[r2SCAN+SOC] ordered LaGa0.8Al0.2 (space group P4/mmm, No. 123), (101) facet, 10.9 Å slab: electron work function = 3.18 eV